TaTi3C2Al2 (space group Pmm2) by MS0 => formation energy from the elements -0.1 eV/atom
Mg4Hg3S6Se (space group R3m) by DFT-LDA => formation energy from the elements -1.1 eV/atom
BaZn2O3 (space group Immm) by DFT (PBEsol) => formation energy from the elements -1.9 eV/atom
Heusler MnIr2Ga by HSE06 hybrid DFT (remark: doubtful: it includes the strain energy of another functional's geometry) => formation energy from the elements -0.6 eV/atom
K6AsBi (space group P-6m2) by DFT (PBEsol) => formation energy from the elements -0.3 eV/atom
VHfTaSe6 (space group R3) by rev-vdW-DF2 => formation energy from the elements -0.9 eV/atom
La3Te4 (space group R-3m) by optPBE-vdW => formation energy from the elements -1.5 eV/atom
Ga3Al3As2Sb4 (space group P3m1) by optPBE-vdW => formation energy from the elements -0.2 eV/atom
C10H8As3O6V (space group C2) by DFT (PBEsol) (remark: doubtful: it includes the strain energy of another functional's geometry) => formation energy from the elements -0.2 eV/atom
W6S3O (space group Amm2) by rev-vdW-DF2 (remark: doubtful: it includes the strain energy of another functional's geometry) => formation energy from the elements -0.3 eV/atom
W5Mo4Fe (space group P4/mmm) by DFT (PBEsol) => formation energy from the elements 0.0 eV/atom
PtC (space group R-3m) by rev-vdW-DF2 => formation energy from the elements 1.1 eV/atom